DFT results

formula & symmetry & case & method & remark & result \\
\hline
VHfSb & I4/mmm & wavelength: 480, thickness: 10 & r2SCAN, for the best-conducting or the mean polarisation & - & ħω_p of the lowest plasmon (most conductive polarisation or polarisation average) 18.54 eV \\
TaBaS$_3$ & P6$_3$/mmc & - & r2SCAN, for the best-conducting or the mean polarisation & - & ħω_p of the lowest plasmon (most conductive polarisation or polarisation average) 1.46 eV \\
ThSbTe$_2$ & Cmcm & wavelength: 800, thickness: 10 & PBEsol, for the best-conducting or the mean polarisation & - & ħω_p of the lowest plasmon (most conductive polarisation or polarisation average) 15.62 eV \\
ZrSiS & P4/nmm & wavelength: 827, thickness: 10 & r2SCAN, for the best-conducting or the mean polarisation & above a zero of ε1 at 1.09 eV that is too damped to count & ħω_p of the lowest plasmon (most conductive polarisation or polarisation average) 19.93 eV \\
Zr$_5$Te$_4$ & I4/m & - & r2SCAN+rVV10, for the best-conducting or the mean polarisation & above a zero of ε1 at 1.29 eV that is too damped to count & ħω_p of the lowest plasmon (most conductive polarisation or polarisation average) 18.33 eV \\
Th2SnTe & Fm-3m & - & r2SCAN+rVV10, for the best-conducting or the mean polarisation & - & ħω_p of the lowest plasmon (most conductive polarisation or polarisation average) 14.85 eV \\
VNb$_2$SiC & Cmcm & - & r2SCAN, for the best-conducting or the mean polarisation & - & ħω_p of the lowest plasmon (most conductive polarisation or polarisation average) 21.30 eV \\
Zn$_2$Ba & Imma & - & r2SCAN+rVV10, for the best-conducting or the mean polarisation & - & ħω_p of the lowest plasmon (most conductive polarisation or polarisation average) 10.20 eV \\
BaN$_2$ & P4$_2$/mnm & - & r2SCAN+D3, for the best-conducting or the mean polarisation & - & ħω_p of the lowest plasmon (most conductive polarisation or polarisation average) 2.33 eV \\
Zr$_2$SeS$_2$ & C2/m & wavelength: 633, thickness: 200 & PBEsol, for the best-conducting or the mean polarisation & above a zero of ε1 at 1.96 eV that is too damped to count & ħω_p of the lowest plasmon (most conductive polarisation or polarisation average) 19.48 eV \\
Bi$_2$BaLiBr & P4/nmm & - & r2SCAN+rVV10, for the best-conducting or the mean polarisation & - & ħω_p of the lowest plasmon (most conductive polarisation or polarisation average) 10.76 eV \\
LiSnSb2 & P4/mmm & - & r2SCAN+rVV10, for the best-conducting or the mean polarisation & - & ħω_p of the lowest plasmon (most conductive polarisation or polarisation average) 14.65 eV \\
PtBaSb & P6$_3$/mmc & - & r2SCAN+rVV10, for the best-conducting or the mean polarisation & above a zero of ε1 at 0.96 eV that is too damped to count & ħω_p of the lowest plasmon (most conductive polarisation or polarisation average) 2.92 eV \\
AgTe$_3$ & Im-3m & - & r2SCAN, for the best-conducting or the mean polarisation & - & ħω_p of the lowest plasmon (most conductive polarisation or polarisation average) 2.89 eV \\
In$_4$Li$_3$Ge$_4$ & P-43m & - & r2SCAN, for the best-conducting or the mean polarisation & - & ħω_p of the lowest plasmon (most conductive polarisation or polarisation average) 12.96 eV \\
AuMg$_2$Li & Fm-3m & wavelength: 633, thickness: 10 & PBEsol, for the best-conducting or the mean polarisation & - & ħω_p of the lowest plasmon (most conductive polarisation or polarisation average) 2.38 eV \\
InTi2Si2N5 & R-3m & - & r2SCAN+rVV10, for the best-conducting or the mean polarisation & - & ħω_p of the lowest plasmon (most conductive polarisation or polarisation average) 2.99 eV \\
Zr$_3$KC$_2$O$_2$ & R-3m & wavelength: 633, thickness: 10 & r2SCAN, for the best-conducting or the mean polarisation & - & ħω_p of the lowest plasmon (most conductive polarisation or polarisation average) 1.38 eV; photon energy at which the interband ε$_2$ reaches 1 for the best-conducting or the mean polarization 1.44 eV \\
Al$_4$Sr$_3$Ge$_4$ & Immm & - & r2SCAN, for the best-conducting or the mean polarisation & - & ħω_p of the lowest plasmon (most conductive polarisation or polarisation average) 13.28 eV \\
AlZrAu$_2$ & Fm-3m & - & r2SCAN, for the best-conducting or the mean polarisation & above a zero of ε1 at 1.03 eV that is too damped to count & ħω_p of the lowest plasmon (most conductive polarisation or polarisation average) 13.04 eV \\
KBaGe3Te & Cmcm & wavelength: 633, thickness: 10 & r2SCAN+rVV10, for the best-conducting or the mean polarisation & above a zero of ε1 at 3.26 eV that is too damped to count & ħω_p of the lowest plasmon (most conductive polarisation or polarisation average) 11.10 eV \\
CuYSb$_2$ & P4/nmm & - & r2SCAN+rVV10, for the best-conducting or the mean polarisation & - & ħω_p of the lowest plasmon (most conductive polarisation or polarisation average) 15.43 eV \\
Cd$_3$PdCa$_4$ & Im-3m & wavelength: 532, thickness: 10 & PBEsol, for the best-conducting or the mean polarisation & - & ħω_p of the lowest plasmon (most conductive polarisation or polarisation average) 8.39 eV \\
Pd$_2$TiLi & P4/mmm & - & r2SCAN, for the best-conducting or the mean polarisation & above a zero of ε1 at 1.16 eV that is too damped to count & ħω_p of the lowest plasmon (most conductive polarisation or polarisation average) 9.86 eV \\